Computed values

clean (111) face of In₂O₃ in the bixbyite structure, etch step CH3Cl(g) → CH3 (on 1 O) + Cl (on 2 In) (CH3Cl breaking its C-Cl bond), 1.78 nm² surface cell by r2SCAN+rVV10 (remark: charges from the smooth valence density) => q_Bader(reacting In) at the TS 1.90 e, q_Bader(reacting O) at the TS -1.17 e, q_Bader(reacting C) at the TS -0.10 e, q_Bader(reacting Cl) at the TS -0.54 e
H-covered 2×2 InN(0001) with adsorbed N adatoms, reaction H* + H* → H2(g) (recombinative desorption) at an adatom and the nearest rest atom (N-H and In-H), 1.30 nm² surface cell by r2SCAN+rVV10 => q_Bader of the reacting In atom at the TS 1.43 e, q_Bader of the reacting N atom at the TS -1.28 e
amorphous InGaZnO₄ with an unpassivated surface, etch step *In + *OH + HBr(g) → *In-Br + H2O(g) (HBr turning OH into H2O, with its Br going to In; once the site has reacted with 1 HBr), 1.16 nm² surface cell by r2SCAN+rVV10 (remark: one patch of a glass that a learned potential made; the reference surface relaxed to a lower form) => net Bader charge on the reacting In atom at the saddle point 1.84 e, net Bader charge on the reacting O atom at the saddle point -1.26 e, net Bader charge on the reacting Ga atom at the saddle point 1.92 e, net Bader charge on the reacting Br atom at the saddle point -0.35 e, net Bader charge on the reacting H atom at the saddle point 0.37 e
clean InP(001)-2×4 with mixed dimers, reaction Si2H6(g) → SiH3* + SiH3* (dissociative adsorption; SiH3 goes to the P atom and SiH3 to the In atom) at the two atoms of one dimer (bare In and bare P), 2.77 nm² cell by r2SCAN+rVV10 => q_Bader of the reacting In atom at the TS 0.52 e, q_Bader of the reacting P atom at the TS -1.07 e